Calculated properties

Calculations on the adsorbed product of the step AlCl3 → AlCl2* + Cl* on adsorbate-free Pt(111) (adsorption density 0.94 nm⁻²) with r²SCAN on r²SCAN+rVV10 geometries (remark: the program warned about the relaxation's electronic state; the product may have lower forms) yield a work function Φ of the adsorbate/substrate system of 5.92 eV.